crystal; space group; system; method; remark; result
t-Hf0.5Zr0.5O2:Gd (P42/nmc) with 6.25% Gd on the cation sublattice and 1.56% charge-compensating V_O on the O sublattice; -; -1% biaxial strain relative to the polar phase's (001) plane, lowest-energy orientation for this phase, one Hf15Zr15Gd2O63 SQS cell; LDA; "not checked against measurements; the tetragonal cell is distorted, and is tetragonal only on average"; "shortest edge length of the pseudo-cubic unit cell 4.965 Å; intermediate pseudocubic lattice parameter 5.056 Å; max(a_pc, b_pc, c_pc) 5.161 Å"
Si-doped (10-11)[1-210] symmetric tilt GB in hcp Ru; -; solute on the roomiest Ru site, 0.66 nm² of boundary per solute atom; r²SCAN; this method missed its lab check; solute segregation energy, referenced to a substitutional site in bulk Ru (negative values favour segregation) 0.21 eV
diamond cubic silicon; -; vacancy-gallium pair (V_Si–Ga_Si), charge 0, spin 1/2, about Cs symmetry, nucleus: Si with 3 Si at 2.34 to 2.35 Å, with the most spin; r²SCAN on HSE06 geometries; -; spin density integrated over the atom's Voronoi cell 0.506 electrons
IrH2 + F channel of gas-phase IrH2F dissociation; -; -; B2GP-PLYP-D3(BJ)//ωB97X-D3(BJ); not checked against measurements; bond dissociation energy D_0 3.98 eV
aqueous oxidation of the Si-C bond of SiF3-CH3 (a cluster model of a low-k organosilicate) by H2O2 with F⁻; -; +3 explicit H2O, [preassociated etchant] = 1 M, stepwise oxidation; PBE0-D3(BJ)/SMD//B3LYP-D4; this method missed its lab check; "relative Gibbs energy of the pre-reactive complex (25 °C, separated reactants as zero) 28.5 kJ/mol; ΔG at 25 °C from the separated reactants to the first transition state (Si–O bond formation with hydrogen transfer) 38.7 kJ/mol; G_rel of the intermediate (adduct, 25 °C, separated reactants as reference) 26.5 kJ/mol; Gibbs energy of the second transition state relative to the separated reactants (Si-O forms, C-O forms, Si-C breaks, O-O breaks and H transfer, 25 °C) 122.9 kJ/mol; free energy of the product complex with respect to the isolated reactants at 25 °C -343.3 kJ/mol"
monoclinic gallium oxide; -; vacancy-vacancy pair (V_O–V_O), on O bonded to 3 Ga at 1.87 Å on average and O bonded to 3 Ga at 1.87 Å on average, magnetization 1 μB per cell at charge +1 and 0 μB per cell at charge 0, not the lowest-energy form at charge +1; HISS; "one charge is never the lowest (negative U); such values missed their lab check"; free-to-bound emission linewidth at 0 K (electron capture in charge state +1) 0.57 eV
the aqueous equilibrium [Sn(OH)6]²⁻ + HF ⇌ [SnF(OH)5]²⁻ + H2O; -; -; DLPNO-CCSD(T)/CBS//B3LYP-D4 plus ωB97M-V/SMD solvation with no outer waters; not checked against measurements, and ωB97M-V/SMD's mean absolute error on binding constants is 8.1 log units; decadic logarithm of K_eq at 25 °C 10.7
monoclinic (P21/c) HfO2 with Y on 12.5% of the cation sites and Ta on 12.5% of the cation sites; -; stress-free, one quasi-random Hf24Y4Ta4O64 cell; r²SCAN; -; "average low-frequency dielectric constant at constant strain 18.8; lowest principal clamped static permittivity ε^S 15.3; intermediate principal static dielectric constant at constant strain 19.5; largest principal static ε_r at constant strain 21.6"
loss of one H atom from adsorbed CH2 to the Al/Rh-terminated RhAl(110) surface, leaving CH* and H*; -; -; harmonic transition-state theory on RPBE//rev-vdW-DF2; -; "log10 of the forward rate constant in s⁻¹ at 200 °C 6.2; log10 of the forward rate constant in s⁻¹ at 300 °C 7.5; log10 of the forward rate constant in s⁻¹ at 400 °C 8.3; lg(k_rev/s⁻¹) at 300 °C, site-normalised, unit coverages 7.4"
TiCl4(ads) on TiN(111) with NH termination, one NH on every next nitrogen lattice site; -; molecularly adsorbed at 1.08 per nm²; rev-vdW-DF2; "not checked against measurements; an idealized termination"; energy of adsorption, negative when adsorption is favorable -0.91 eV
gas-phase dissociative ionization e⁻ + HfF(NMe2)3 → HfF(NMe2)2⁺ + NMe2 + 2 e⁻; -; -; r²SCAN-D4//ωB97X-D3(BJ); not checked against measurements; thermochemical onset at 0 K 9.85 eV
Ir(111) with one Ir atom 4.4 Å below the surface replaced by Hf; -; -; rev-vdW-DF2; this method missed its lab check on pure metals; substitutional energy of Hf at the Ir site (μ_Hf and μ_Ir from the pure solids) -2.48 eV
gas-phase DI channel e⁻ + SF3Br → 2e⁻ + SF3⁺ + Br; -; -; r²SCAN-D4//ωB97X-D3(BJ); not checked against measurements; thermochemical onset at 0 K 10.35 eV
adsorbed Al(CH2CHCH2)I2 on Al/Ni-terminated NiAl(110); -; -; RPBE//rev-vdW-DF2; "the same calculation in rev-vdW-DF2 missed its lab check; a bond is so stretched that an adsorbate may be little more than its pieces; some starts fell apart, so it may be short-lived"; "E_ad (negative = bound) -0.79 eV; ΔE_f [Al(s), CH4(g), HI(g), H2(g) reference] 1.02 eV"
monoclinic CuAl(2 0 1) slab; C2/m, #12; outer planes as cut: Al/Al/AlCu/Cu3 at depths of 0.0/0.7/0.8/1.5 Å, axes: 12.1 × 4.1 × 6.9 Å; rev-vdW-DF2; not checked against measurements; work function Φ 4.60 eV
SiF2 adsorbed on Si-terminated IrSi(011) (axes b < a < c); -; -; optB88-vdW//rev-vdW-DF2; the same calculation in rev-vdW-DF2 missed its lab check on binding energies; "Gibbs adsorption energy within the harmonic approximation at 200 °C and 10 Pa -1.42 eV; Gibbs adsorption energy within the harmonic approximation at 300 °C and 10 Pa -1.16 eV; Gibbs adsorption energy within the harmonic approximation at 400 °C and 10 Pa -0.90 eV"
alpha-quartz silica; P3221, #154; interstitial iron atom (Fe_i), net spin moment: 4 μB for charge 0, 3 μB for charge -1; DD-r²SCAN; -; "ΔQ (0/-1) 9.25 amu^½ Å; largest shift in atomic position between the relaxed 0 and -1 charge states 1.08 Å"
an O vacancy with added H near the interface of amorphous HfO2 on amorphous SiO2; -; 1.2 Å into the amorphous HfO2 from interface 1; HSE; "one site in one model; this method missed its lab check"; isotropic Hf-177 hyperfine coupling constant of the atom with the largest spin density, charge state 0 217.6 MHz
tetragonal germanium dioxide; -; vacancy-nitrogen pair (V_O–N_O), charge +2, spin 1/2, about C2v symmetry, nucleus: O with 3 Ge at 1.88 to 1.90 Å, 3.21 Å from the atom with the most spin, mean of 2 alike; DD-PBE0 on HSE06 geometries; -; "¹⁷O hyperfine coupling (A_xx + A_yy + A_zz)/3 0.54 MHz; A_dip(¹⁷O) (A∥ = A_iso + 2A_dip) -0.61 MHz; electric quadrupole interaction constant eQV_zz/h of O-17 7.94 MHz; spin density integrated over the atom's Voronoi cell 0.002 electrons"
gas-phase dissociative ionization e⁻ + GaMe2(OMe) → GaMe(OMe)⁺ + CH3 + 2 e⁻; -; -; r²SCAN-D4//ωB97X-D3(BJ); not checked against measurements; thermochemical onset at 0 K 9.61 eV
polar orthorhombic (Pca21) Hf0.5Zr0.5O2 with Ga on 6.25% of the cation sites and compensating vacancies on 1.56% of the O sites; -; +1% biaxial strain relative to the polar phase's (001) plane, lowest-energy orientation for this phase, one Hf15Zr15Ga2O63 SQS cell; GGA-PBEsol; not checked against measurements; theoretical E_gap (counting any defect levels) 3.54 eV
SiH3SiHSiH3 adsorbed on Si-terminated C54-TiSi2(111) precovered with 10.3 Cl per nm²; -; 1.36 nm² cell; optB88-vdW//rev-vdW-DF2; "the same calculation in rev-vdW-DF2 missed its lab check on clean surfaces; the surface itself rearranges; the layer rearranges into a higher form than its reference, and a lower one may exist; an adsorbed state may be short-lived; the layer has a lower arrangement that the search missed; may include a further rebuilding of the surface"; "energy of formation from SiH4(g) and H2(g) 0.07 eV; ΔE_ads relative to the clean surface (positive = weaker adsorption) 0.76 eV"
tetragonal ordered Ge0.25Si0.75; P-4m2, #115; scandium substitutional on germanium (Sc_Ge), atomically ordered alloy; DD-RSH-CAM; "a charge may not be stable; this method missed its lab check on levels"; "zero-phonon line for electron capture in charge state 0 0.62 eV; E_rel (e⁻ capture at q = 0) 0.17 eV; mean phonon energy ħω for electron capture at q = 0 26 meV; lower bound to the Huang-Rhys S factor for electron capture at a centre in charge state 0 6.4; classical barrier for nonradiative electron capture in the 0 charge state 0.30 eV; E_em (radiative e⁻ capture, initial charge 0) 0.45 eV"
alpha-bismuth telluride; -; interstitial copper atom (Cu_i); HSE; "a lower state may be missing; this method missed its lab check"; "max. stable charge state q 1 e; minimum stable charge state 0.00 e"